Computed values

Q: What does RPBE//r2SCAN+rVV10 give for the etch step (*O)3Si(OH) + HF(g) + HF(g) → (*O)2SiF(OH) + *OH + HF(g) (HF breaking the Si-O back bond, with a second HF as the proton's relay) on amorphous SiO2 with 1.4 free OH per nm² (at the Si that starts bonded to O at 1.62, O at 1.63, O at 1.65 and O at 1.66 Å, whose 1.66 Å bond breaks, 1.45 nm² cell) (remark: r2SCAN+rVV10 missed its lab check on barriers; a higher saddle may lie on the way; one patch of a glass that a learned potential made; one site of one small amorphous model; the surface is metastable, as it has a lower form)?
A: The ΔETS vs. isolated reactants is 0.25 eV and the energy barrier for the back reaction from the adsorbed product complex is 1.85 eV.

Q: What does optB88-vdW//r2SCAN+rVV10 give for the reaction [C2H3O2]* + Hf(OtBu)4 → OtBu* + [C2H3O2]Hf(OtBu)3 (Hf(OtBu)4 = tetrakis(tert-butoxo)hafnium) at a full inhibitor layer of acetic acid (bound by AcOH + NH2* → C2H3O2* + NH3; 4.3 per nm²) on a-Si3N4 slab terminated by NH2 (4.3 nm⁻²) and NH (4.3 nm⁻²) (supercell area of 1.16 nm²) (remark: not checked against measurements; a higher saddle may lie on the way; from a constrained structure, not a true saddle; its edge-sharing tetrahedra may be unusually reactive; one patch of a glass that a learned potential made; the slab has a lower form)?
A: The saddle-point energy relative to the isolated reactants is 1.44 eV.

Task: estimate the optB88-vdW//r2SCAN+rVV10 result for the reaction Hf(MeCp)2Me(OMe) → Hf(MeCp)2(OMe)* + Me* (Hf(MeCp)2Me(OMe) = methoxo(methyl)bis(methylcyclopentadienyl)hafnium) at a full inhibitor layer of trimethoxy(propyl)silane (bound by Si(nPr)(OMe)3 → SiC6H15O3* + ½ H2; 1.9 per nm²) on bare Ru(0001) (1.57 nm² cell) (remark: not checked against measurements; an unconfirmed saddle).
Answer: saddle-point energy relative to the isolated reactants 1.27 eV, activation energy Ea referenced to the adsorbed state 2.27 eV and ETS(inhibited) − ETS(uninhibited), each at its best site 2.58 eV

Q: What does optB88-vdW//r2SCAN+rVV10 give for the reaction [C2H3O2]* + Mo(CO)6 → [C2H3O2]Mo(CO)5* + CO at a full inhibitor layer of acetic acid (bound by AcOH → C2H3O2* + ½ H2; 7.4 per nm²), less one molecule per cell, on clean (110) facet of W (supercell area of 1.48 nm²) (remark: not checked against measurements; a lower path may exist)?
A: The saddle-point energy relative to the isolated reactants is 1.54 eV and the activation energy Ea referenced to the adsorbed state is 2.00 eV.